Computed values

SrPb₃Cu₂O₆ (C2); MACE-MPA-0 (machine-learned potential) (remark: doubtful: the cell and its end members may not have kept one structure); mixing energy relative to Sr₂CuO₃ and Pb₂CuO₃ in the Immm structure -4.787 meV/atom
Sr₃PbCu₂O₆ (C2); DFT-r2SCAN (remark: doubtful: the cell and its end members may not have kept one structure); mixing energy relative to Sr₂CuO₃ and Pb₂CuO₃ in the Immm structure -21.95 meV/atom